Simulation summary

Calculations on the gas-phase reaction Si(nPr)(OMe)3 + NH3 → Si(NH2)(OMe)3 + C3H8 with transition-state theory on CCSD(T)//PBE0-D3(BJ) (remark: not checked against measurements; the barrier from the reactants' complex may be much higher) yield a log10 of the rate per molecule in s⁻¹ at a co-reactant partial pressure of 100 Pa and 200 °C of -23.1, a log10 of the rate per molecule in s⁻¹ at a co-reactant partial pressure of 100 Pa and 300 °C of -18.8 and a log10 of the rate per molecule in s⁻¹ at a co-reactant partial pressure of 100 Pa and 400 °C of -15.7.
With transition-state theory on r2SCAN-D4//PBE0-D3(BJ), we obtain for the gas-phase reaction MoOBr4 + SiH4 → Mo(O)HBr3 + SiH3Br (remark: not checked against measurements) a log10 of the rate per molecule in s⁻¹ at a co-reactant partial pressure of 100 Pa and 200 °C of -6.9, a log10 of the rate per molecule in s⁻¹ at a co-reactant partial pressure of 100 Pa and 300 °C of -5.2 and a log10 of the rate per molecule in s⁻¹ at a co-reactant partial pressure of 100 Pa and 400 °C of -4.0.
Calculations on the gas-phase reaction SiH3(NsBu2) + NH3 → SiH3(NH2) + HNsBu2 with transition-state theory on PBE0-D3(BJ) (remark: not checked against measurements; the barrier from the reactants' complex may be much higher) yield a log10 of the rate per molecule in s⁻¹ at a co-reactant partial pressure of 100 Pa and 200 °C of -10.6, a log10 of the rate per molecule in s⁻¹ at a co-reactant partial pressure of 100 Pa and 300 °C of -8.5 and a log10 of the rate per molecule in s⁻¹ at a co-reactant partial pressure of 100 Pa and 400 °C of -7.0.
Calculations on the gas-phase reaction VEt4 + H2O → VEt3(OH) + C2H6 with transition-state theory on ωB97M(2)//PBE0-D3(BJ) (remark: not checked against measurements; the barrier from the reactants' complex may be much higher) yield a log10 of the rate per molecule in s⁻¹ at a co-reactant partial pressure of 100 Pa and 200 °C of -1.7, a log10 of the rate per molecule in s⁻¹ at a co-reactant partial pressure of 100 Pa and 300 °C of -1.0 and a log10 of the rate per molecule in s⁻¹ at a co-reactant partial pressure of 100 Pa and 400 °C of -0.5.
Calculations on the gas-phase reaction Ga(OMe)3 + NH3 → Ga(NH2)(OMe)2 + MeOH with transition-state theory on PBE0-D3(BJ) (remark: not checked against measurements; the saddle lies below the separated products; the reactants first form a complex; the barrier from the reactants' complex may be much higher) yield a log10 of the rate per molecule in s⁻¹ at a co-reactant partial pressure of 100 Pa and 200 °C of 5.7, a log10 of the rate per molecule in s⁻¹ at a co-reactant partial pressure of 100 Pa and 300 °C of 5.2 and a log10 of the rate per molecule in s⁻¹ at a co-reactant partial pressure of 100 Pa and 400 °C of 4.8.
Calculations on the gas-phase reaction Sn(Me-amd)2 + H2O → Sn(OH)(Me-amd) + HMe-amd (Me-amd: N,N'-dimethylacetamidinato) with transition-state theory on CCSD(T)//PBE0-D3(BJ) (remark: not checked against measurements; the saddle lies below the separated products; the reactants first form a complex; the barrier from the reactants' complex may be much higher) yield a log10 of the rate per molecule in s⁻¹ at a co-reactant partial pressure of 100 Pa and 200 °C of 3.0, a log10 of the rate per molecule in s⁻¹ at a co-reactant partial pressure of 100 Pa and 300 °C of 2.7 and a log10 of the rate per molecule in s⁻¹ at a co-reactant partial pressure of 100 Pa and 400 °C of 2.6.
With transition-state theory on r2SCAN-D4//PBE0-D3(BJ), we obtain for the gas-phase reaction Si2Cl6 + H2O → Si(SiCl3)Cl2(OH) + HCl (remark: not checked against measurements; the barrier from the reactants' complex may be much higher) a log10 of the rate per molecule in s⁻¹ at a co-reactant partial pressure of 100 Pa and 200 °C of -3.7, a log10 of the rate per molecule in s⁻¹ at a co-reactant partial pressure of 100 Pa and 300 °C of -2.6 and a log10 of the rate per molecule in s⁻¹ at a co-reactant partial pressure of 100 Pa and 400 °C of -1.8.
With transition-state theory on ωB97M(2)//PBE0-D3(BJ), we obtain for the gas-phase reaction Zn(NEtMe)2 + NH3 → Zn(NH2)(NEtMe) + HNEtMe (remark: not checked against measurements; the barrier from the reactants' complex may be much higher) a log10 of the rate per molecule in s⁻¹ at a co-reactant partial pressure of 100 Pa and 200 °C of 1.2, a log10 of the rate per molecule in s⁻¹ at a co-reactant partial pressure of 100 Pa and 300 °C of 1.4 and a log10 of the rate per molecule in s⁻¹ at a co-reactant partial pressure of 100 Pa and 400 °C of 1.5.